DFT results

gas-phase reaction SbCl2(SMe) → SbCl2 + SMe by PBE0-D3(BJ) -> Sb-S distance to the leaving ligand in the reactant 2.390 Å, total Wiberg-Mayer bond order to the leaving ligand 1.01, relaxed force constant of the bond that breaks 191 N/m, Bader charge on the leaving ligand in the reactant -0.33 e, electronic dissociation energy to unrelaxed fragments 259 kJ/mol